Task: estimate the r2SCAN+rVV10 result for a surface Si atom (bonded to 3 N, and to N of the adsorbate; 0.2 Å below the adsorbate-free surface's top heavy atom; one of 3 alike) beside intact adsorbed Hf(NMe2)4 on clean β-Si$_3$N$_4$(0001) surface (surface concentration Γ = 0.67 nm⁻²) (remark: the surface is metastable, as it has a lower form; partly dissociated, with a bond stretched by over 18%).
Answer: shortest bond length Si-N 1.69 Å, longest bond length Si-N 1.79 Å and bond length Si-N (to the adsorbate) 1.79 Å